First-principles data

Crystal; Symmetry; Functional; Magnetization M [Bohr magnetons per atom]
NaScCl4; P2/m; HSE06+D3; 0.00
Na2LiSbSe3; P213; r2SCAN+rVV10; 0.00
LaBiTe2; R-3m; r2SCAN+rVV10; 0.50
Lu2Au3Hg; P4mm; r2SCAN meta-GGA; 0.00
LiAuAs2I8; P2; r2SCAN meta-GGA; 0.00
MgTeO4; P21/c; r2SCAN meta-GGA; 0.00
Na2PdTeSe; Cmc21; r2SCAN meta-GGA; 0.00
LiSi6S; C2/m; r2SCAN+rVV10; 0.00
SrPb2As2; P-3m1; r2SCAN+rVV10; 0.00
Sc4BI5; C2/m; r2SCAN+rVV10; 0.03
BaMg2Sn2; P4/nmm; r2SCAN meta-GGA; 0.00
BaIn4Sn4; I4/mmm; r2SCAN+rVV10; 0.00